Calculated properties

crystal, space group, system, method, remark, result
amorphous ZrSiO4 with one added Ru atom, -, "charge q = +1, average of all cells", PBEsol on r²SCAN geometries, not checked against measurements; a learned potential made the glass; an electronic state is unsure, Em for migration 10 Å away from the lowest-energy site 1.96 eV
"one Ca atom on suspended single-layer 1T-HfS2 with a closest-spaced pair of V_S, one per face", -, -, r²SCAN+rVV10, this method missed its lab check, "E_ads at the most favorable site, referenced to the isolated atom, positive for binding 3.33 eV; saddle-point energy for permeation relative to the free atom -1.16 eV; energy at the most stable site relative to bulk Ca -1.09 eV; ΔETS for passing through the sheet (ref. bulk Ca) 1.08 eV; most favourable site energy, adatom on the perfect sheet taken as zero 0.35 eV; energy of the penetration transition state referenced to the adatom on the pristine sheet 2.52 eV"
gallium arsenide, -, "complex of Si incorporated on the As sublattice and a Ga antisite on the As site (SiAs–GaAs), charge 0, spin 1/2, about C1 symmetry, nucleus: As with 4 Ga at 2.46 to 2.48 Å, 3.82 Å from the atom with the most spin", r²SCAN on HSE06 geometries, sensitive to the k-mesh; the isotropic part lacks core polarization; in a test radical the isotropic part was over 25% off the all-electron value, isotropic part of the ⁷⁵As hyperfine interaction 31.3 MHz; axial component T of the As-75 hyperfine tensor (A∥ = a_iso + 2T) 14.2 MHz
"Si0.5Ge0.5(100), with OH on each dimer's Si and H on its Ge, on alternate sides of the row", -, "O atom (in O3Ru; bonded to Ru) of reacted RuO4 (split into O2Ru (on Ge and Si), O (on Si) and O (on Ge and Si)), coverage 0.82 per nm²", r²SCAN on r²SCAN+rVV10 geometries, one random arrangement of the alloy; other products may be lower, ground-state Bader charge of O -0.65 e
"Si(100)-p(2×2) (clean, buckled dimers)", -, "C atom (in C12H29N3Ta; bonded to 3 H and C; 1.6 Å above the adsorbate-free surface's top heavy atom; one of 2 alike) of reacted Ta(NtBu)(NEt2)3 (split into C12H29N3Ta (on Si) and C4H10N (on Si)), adsorbed at a surface density of 0.42 × 10¹⁴ per cm²", HSE06 ΔSCF on r²SCAN+rVV10 geometries, "its lab check passed, but had no case like this; other products may be lower", "C 1s binding energy (referenced to the vacuum level of the adsorbate-free surface, calibrated to one measured line) 289.58 eV"
monoclinic zirconia, No. 14, "complex of Ta incorporated on the Zr sublattice and Sc incorporated on the Zr sublattice (TaZr–ScZr), charge +1, spin 1/2, about C1 symmetry, nucleus: O with 3 Zr at 2.06 to 2.16 Å, 2.73 Å from the atom with the most spin", r²SCAN on HSE06 geometries, "the sign means little, as η is near 1", e²qQ/h for ¹⁷O 0.79 MHz
"TS-2 of the water attack cleaving the Si–Si bond in SiF3-SiH2OH, a silicon cluster model, in aqueous solution", -, "3 further explicit waters, in pure water, associative path; at this point: Si-Si breaks", ωB97M-V/SMD//B3LYP-D4, -, Wiberg bond order between the central Si and the leaving Si 0.16; IAO net charge q(Si) of the central atom 2.06 e; IAO charge q(Si) of the leaving atom 0.16 e
interstitial B at the Σ5 (210)[001] symmetric tilt grain boundary in CsCl-type NiAl, -, "uniaxial tensile strain along the GB normal at 0 K with fixed transverse dimensions, one boron atom per 0.37 nm² of GB, bicrystal of 88 sites, 5.7 Å wide at its narrowest, 14 Å between GBs", RPBE, not checked against measurements; too small to tell from the scatter between runs, change in ideal tensile strength relative to the clean grain boundary 0.5 %